Q: What does r2SCAN ΔSCF give for Cl replacing O neighboring N replacing O in sapphire (aluminum oxide) (charge +2, atom: Al with 3 O at 1.73 to 1.77 Å, 1 N at 2.11 Å and 1 Cl at 2.14 Å, 2.1 Å from the defect) (remark: such values missed their lab check, which had only other elements)?
A: The core-level Al 2p binding-energy shift (relative to the perfect crystal) is 1.06 eV, the initial-state part of the Al 2p shift (relative to the perfect crystal) is 1.17 eV and the final-state (screening) part of the Al 2p shift (relative to the perfect crystal) is -0.11 eV.